formula & space group & case & method & remark & quadrupole coupling eQVzz/h of ⁴⁷Ti [MHz] \\
\hline
rutile TiO2 & P42/mnm & vacancy of O, charge 0, spin 1, about C1 symmetry, nucleus: Ti with 6 O at 2.00 to 2.03 Å, with the most spin & DD-PBE0 on HSE06 geometries & not checked against measurements & 26.3 \\